Simulation summary

We ran ωB97M-V//ωB97X-D3(BJ) on the gas-phase dissociation Ti(NMe2)2(OH)⁺ → Ti(NMe2)(OH)⁺ + NMe2 (remark: not checked against measurements) and found that its dissociation energy D_0 is 3.48 eV.

We ran r2SCAN + a Boltzmann-Landauer line model on a polycrystalline fcc Ag interconnect line with a 2 nm nonconducting liner (trench twice as deep as wide, 295 K, diffuse walls, grains as long as the conductor is wide) (remark: not checked against measurements; some of the line model's inputs missed their lab checks; the grain boundaries' resistance may not be converged; the grain boundaries' resistance may depend on the cell) and found that its line resistance (10 nm trench width) is 1250 Ω/μm, its line resistance (15 nm trench width) is 276 Ω/μm, its line resistance (20 nm trench width) is 106 Ω/μm and its line resistance (50 nm trench width) is 7.53 Ω/μm.

We ran transition-state theory on optB88-vdW//r2SCAN+rVV10 on the reaction Mo(NMe2)4 → C8H23MoN4* + H* (by C-H scission, on the surface's metal atoms; Mo(NMe2)4 = tetrakis(dimethylamido)molybdenum) at a full inhibitor layer of acetylacetone (enol) (bound by Hacac → C5H7O2* + ½ H2; 3.4 per nm²) on clean TiN(100) surface (1.78 nm² supercell, gas pressure 10 Pa) (remark: not checked against measurements; from a constrained structure, not a true saddle; its electronic state is in doubt; the final products' energy is unknown; with estimated vibrations) and found that its base-10 logarithm of the per-site net rate in s⁻¹ at 150 °C, assuming no competing reactions is -40.7, its base-10 logarithm of the per-site net rate in s⁻¹ at 250 °C, assuming no competing reactions is -34.2 and its base-10 logarithm of the per-site net rate in s⁻¹ at 350 °C, assuming no competing reactions is -29.8.

When the reaction Al-O + CH3OH → Al-OCH3 + H-O of one molecule with one Al-O bond in Al2O3 (amorphous) (mean value for 3 representative bonds) is calculated with rev-vdW-DF2 on r2SCAN+rVV10 geometries (remark: the same calculation in r2SCAN+rVV10 missed its lab check on reaction energies; a learned potential made the glass; the search is unsure in glasses with a metal; many such bonds gave no path; at some sites the attacked bond doesn't fully break; at some sites it includes a lasting rearrangement of the glass), the overall reaction energy from the free gas molecule and guest-free glass to the product (negative if downhill) is 3.39 eV.

When Ta_Si in β-Si3N4 (charge state +1, free-carrier scattering neglected, defect concentration 1 × 10²⁰ cm⁻³, directionally averaged) is calculated with r2SCAN + T-matrix and Boltzmann transport (remark: this method missed its lab check on dopants that give free carriers; the defect's scattering is probably a little low; this method makes the pure crystal's conductivity far too high), the 300 K thermal resistivity rise due to defects is 12 m K/kW.

When CHOH on CO/Ru(0001) at a precoverage of 5.9 CO/nm² (periodic surface cell of 1.02 square nanometres) is calculated with rev-vdW-DF2 (remark: an adsorbed state may be short-lived), the smallest bond length between C of the adsorbate and Ru of the surface is 2.04 Å, the smallest bond length between O of the adsorbate and Ru of the surface is 2.23 Å, the carbon–hydrogen bond length in the adsorbate is 1.10 Å, the carbon–oxygen bond length in the adsorbate is 1.44 Å and the oxygen–hydrogen bond length in the adsorbate is 0.99 Å.

We ran PBEsol (partly with r2SCAN force constants) + T-matrix and Boltzmann transport on As on Zn's site in ZnInGaO4 (R3m) (ordered model, charge +1, no free-carrier scattering, 1e20 defects/cm³, averaged over directions) (remark: the same calculation in r2SCAN missed its lab check on dopants that give free carriers; the defect's scattering is probably a little low; the real, disordered material conducts heat much less well; rough, as it relaxed to another structure than r2SCAN's; that move may be an artifact of one k-point) and found that its lattice thermal conductivity at 300 K with defect scattering from force-constant changes only is 14.2 W/m·K.

We ran RPBE//r2SCAN+rVV10 on the reaction Ge2H6(g) → Ge2H5* + H* (dissociative adsorption) at the two atoms of one dimer (bare Si and bare Si) on Si(001) 2x1 (rest of the surface covered with Cl) (computational cell spanning 2.36 nm^2) (remark: r2SCAN+rVV10 missed its lab check on barriers) and found that its intrinsic activation energy (adsorbed state to transition state) is 0.27 eV, its energy of the transition state with respect to the infinitely separated reactants is 0.21 eV and its activation energy of the backward reaction is 1.98 eV.

When an O atom (bonded to 3 In; 2.69 Å from the defect) at interstitial H (charge -1; as a hydroxyl; nearest metals In at 2.7 Å, In at 2.9 Å, In at 2.9 Å, In at 3.0 Å and In at 3.2 Å) in a-In2O3 is calculated with r²SCAN (remark: such values missed their lab check; a learned potential made the glass; the structure isn't a minimum in HSE06; it may ionize in a larger cell; metals trap two of the electrons, and in HSE06 such forms are almost never as stable as charge +1; includes a lasting rearrangement of the glass), the ¹⁷O C_Q is 5.22 MHz and the EFG asymmetry parameter η is 0.34.

When the ligand-exchange reaction WF6 + Al(N(CH3)2)3 → W(N(CH3)2)F5 + Al(N(CH3)2)2F in the gas phase is calculated with ωB97X-D3(BJ), the d(W-F) for the reacting bond of reactant 1 is 1.84 Å, the MBO of the reacting W–F bond in reactant 1 is 1.09, the Hirshfeld partial charge on the W atom of the first reactant is 0.99 e, the internuclear distance of the reacting Al–N bond in the second reactant is 1.78 Å, the Mayer bond index for the Al-N bond that reacts in the second reactant is 1.11 and the Hirshfeld (stockholder) charge of aluminum in the second reactant is 0.58 e.

We ran r2SCAN on r2SCAN+rVV10 geometries on the adsorbed product of the step CoCp(CO)2 → Co(C5H5)(CO)* + CO* on Mo(110) (clean surface) (adsorbate coverage of 0.89 per nm²) (remark: the product may have lower forms) and found that its post-adsorption work function φ is 4.13 eV.

When atomic Ti adsorbed on Si-terminated C49-TiSi2(021) (axes a < c < b) is calculated with rev-vdW-DF2, the smallest bond length between Ti of the adsorbate and Si of the surface is 2.47 Å and the nearest-neighbour distance from adsorbate Ti to surface Ti is 2.76 Å.

We ran HSE06 on (Ca, Hf)-codoped w-Al0.75Sc0.25N with Ca on 8.33% and Hf on 8.33% of cation sites (no applied stress, one SQS realization with cell contents Al28Sc12Hf4Ca4N48) (remark: this method missed its lab check) and found that its calculated band gap (counting any defect levels) is 3.4 eV.

We ran DD-PBE0 on HSE06 geometries on a H_i-H_i pair in 4H-SiC (4H polytype, charge -1, spin 1/2, about C1 symmetry, nucleus: Si with 1 H at 1.81 Å and 4 C at 1.89 to 1.94 Å, 3.88 Å from the atom with the most spin) (remark: this charge is never the stable one; the isotropic part lacks core polarization) and found that its isotropic part of the ²⁹Si hyperfine tensor is -65.5 MHz and its axial component b of the ²⁹Si hyperfine tensor (A∥ = a + 2b) is -4.44 MHz.

When the reaction CH3CHCHC* → CH2CHCHC* + H* on Si-terminated ZrSi2(021) (axes c < a < b) is calculated with harmonic transition-state theory on rev-vdW-DF2 (remark: this method missed its lab check on barriers), the log10 of the forward rate coefficient in s⁻¹ at 200 °C is -0.1, the log10 of the forward rate coefficient in s⁻¹ at 300 °C is 2.2, the log10 of the forward rate coefficient in s⁻¹ at 400 °C is 3.9 and the 300 °C reverse rate constant per site at unit coverages, log10(k/s⁻¹) is -0.3.

We ran scalar-relativistic r2SCAN on a free pair of neutral beryllium and gold atoms (classical trajectories on the repulsive branch of the lowest potential curve found, Be impinging on stationary Au, laboratory impact energy) (remark: not checked against measurements) and found that its stopping cross section due to elastic nuclear collisions at 105 eV is 21.9 eV Å², its stopping cross section due to elastic nuclear collisions at 314 eV is 37.2 eV Å², its stopping cross section due to elastic nuclear collisions at 1046 eV is 57.5 eV Å² and its stopping cross section due to elastic nuclear collisions at 3137 eV is 76.2 eV Å².